Computed values

compound; space group; system; theory; remark; result; measured
Cs2Rb2KF5; P42/m; -; r2SCAN; -; "mass per unit volume 4.02 g/cc; energy above the lowest-energy combination of other phases 18 meV per atom; cohesive energy E_c 3.67 eV/atom"; -
CsCdSb; P-6m2; -; HSEsol; -; formation energy from the elements -0.46 eV/atom; -
BaCd2Sb2; P-3m1; temperature: 300; Boltzmann equation in PET-MAD, on a structure that the potential relaxed and DFT didn't; -; "κ_C/(κ_P + κ_C) at 300 K (phonon BTE, ML potential) 4 %; 4-phonon scattering normalised by total scattering for heat-transporting modes at 300 K (phonon Boltzmann equation, MLFF) 9 %; κ-weighted median phonon MFP (MLIP, BTE, 300 K) 37.6 nm"; -
CsFHfO2; P4/mmm; -; HSE06; -; formation energy from the elements -2.99 eV/atom; -
B2CaF2O3; P31m; -; PBE; -; "mass per unit volume 3.14 g/cc; cohesive energy E_c 6.14 eV/atom"; -
K2O; P-62m; -; r2SCAN; -; calculated smallest valence-to-conduction band separation at the same k-point 2.67 eV; -
Bi2K3O12P3; P-3; -; HSEsol; -; total magnetic moment per atom 0.00 μB per atom; -
MgO4TlV; P63; -; r2SCAN; -; total magnetic moment per atom 0.00 μB per atom; -
CsPb6; Fm-3; -; PBE; -; total magnetic moment per atom 0.00 μB per atom; -
Fe2O3 (ferric oxide); C2; -; r2SCAN+U; -; "maximum atomic magnetic moment μ_max 3.91 μB; μ_0M_s 0.53 T"; "Fe2O3 (α, R-3c): ordered moment = 4.9 μB (for Fe, 4.2 K); Fe2O3 (γ, maghemite, spinel, Fd-3m): saturation magnetisation = 0.503 T (298 K, approximate, bulk value)"
TlNiO3 (thallium nickelate); Pnma; -; r2SCAN; -; formation energy from the elements -0.89 eV/atom; -
H4MgNi; Cmcm; -; r2SCAN; -; volume per atom 7.2 Å³ per atom; -
B2CdMg2; R-3m; -; r2SCAN; -; "mass per unit volume 4.31 g/cc; cohesive energy E_c 3.50 eV/atom; density of states at the Fermi level 0.24 per eV per atom"; -
FeNa4O5; I4; -; r2SCAN+U; the crystal is unstable; O2 release energy -0.29 eV per molecule; -
F2OTl4; I-42d; -; HSE06; -; calculated smallest valence-to-conduction band separation at the same k-point 1.97 eV; -
BrNbS; I-4m2; -; HSE06; -; calculated smallest valence-to-conduction band separation at the same k-point 0.73 eV; -